With HSE06+BSE, we obtain for GaBr2I in C2/m (at 4 GPa) a lowest direct exciton binding energy of 0.769 eV, a photon energy of the first optically allowed exciton resonance of 3.129 eV and a n(589 nm) with excitonic effects of 2.340. With HSE06+BSE, we obtain for Sr2ScSbO6 in I4/m a lowest direct exciton binding energy of 0.604 eV and a n(589 nm) with excitonic effects of 1.976. With G0W0+BSE, we obtain for CaSbO2Cl in P21/m (+2% biaxial strain in the (001) plane, other dimensions held) a lowest direct exciton binding energy of 0.862 eV, a photon energy of the first optically allowed exciton resonance of 5.214 eV and a n(589 nm) with excitonic effects of 2.004. With HSE06+BSE, we obtain for Cs3SO4Br in P-43m a lowest direct exciton binding energy of 1.276 eV and a n(589 nm) with excitonic effects of 1.635. Calculations on Na2SrPbCl6 in R3 with HSE06+BSE yield a lowest direct exciton binding energy of 1.059 eV, a photon energy of the first optically allowed exciton resonance of 4.301 eV and a n(589 nm) with excitonic effects of 1.966. Calculations on ZrTaO4F in P2221 with HSE06+BSE yield a lowest direct exciton binding energy of 0.893 eV and a n(589 nm) with excitonic effects of 2.138. Calculations on MgTiO3 in R32 (on the lattice of MgHfO3) with HSE06+BSE yield a lowest direct exciton binding energy of 0.496 eV and a photon energy of the first optically allowed exciton resonance of 2.542 eV. With G0W0+BSE, we obtain for cubic ZnO2 a lowest direct exciton binding energy of 1.239 eV and a n(589 nm) with excitonic effects of 1.831. Calculations on Rb3SeO4H in P-43m (on the lattice of Cs3SeO4H) with HSE06+BSE yield a lowest direct exciton binding energy of 2.082 eV and a photon energy of the first optically allowed exciton resonance of 3.302 eV. With G0W0+BSE, we obtain for CdCl3 in C2 a lowest direct exciton binding energy of 3.170 eV, a photon energy of the first optically allowed exciton resonance of 5.468 eV and a n(589 nm) with excitonic effects of 1.724. With HSE06+BSE, we obtain for CaS2 in I4/mcm (on the lattice of BaS2) a lowest direct exciton binding energy of 0.500 eV and a photon energy of the first optically allowed exciton resonance of 2.300 eV. Calculations on BaCa2O3 in Immm (on the lattice of BaSr2O3) with HSE06+BSE yield a lowest direct exciton binding energy of 0.592 eV and a n(589 nm) with excitonic effects of 1.988.